With r²SCAN, we obtain for a C vacancy near the interface of SiO2 on 4H-SiC(11-20) (at a depth of 2.2 Å in the 4H-SiC from interface 2, site bound to 4 Si) (remark: one site in one model; one charge is only metastable; the defect moves or rebonds away from this site; a charge may be bound only by the small cell; the same calculation in HSE06 missed its lab check) a transition level above valence band of 4H-SiC (0/-1) of 3.04 eV and a transition level above valence band of 4H-SiC (-1/-2) of 2.69 eV.